{"formula": "rhombohedral Fe3AlO6", "sg": "R-3", "xc": "r2SCAN", "formation energy [eV per atom]": -2.06}
{"formula": "Er5Si2Sb2", "sg": "Cmce", "xc": "LDA", "formation energy [eV per atom]": -0.97}
{"formula": "monoclinic SrMoO3", "sg": "P2_1/m", "experiment": "SrMoO3 (Pm-3m): formation enthalpy = -295.6 kcal/mol (298 K)", "xc": "r²SCAN+U+rVV10", "formation energy [eV per atom]": -2.66}
{"formula": "hexagonal SrHgO2", "sg": "P6_3/mmc", "xc": "r2SCAN", "formation energy [eV per atom]": -1.85}
{"formula": "La3FeSb6", "sg": "C2/m", "xc": "r2SCAN", "formation energy [eV per atom]": -0.90}
{"formula": "trigonal ScAlBC", "sg": "P-3m1", "xc": "r2SCAN", "formation energy [eV per atom]": -0.61}